First-principles data

DFT (r2SCAN) run on tetragonal intermetallic MgZrGa2 (space group P4/mmm) finished: atomic volume = 18 Å3/atom
optB86b-vdW run on Rb2InBrCl2 (space group Immm) finished: atomic volume = 36 Å3/atom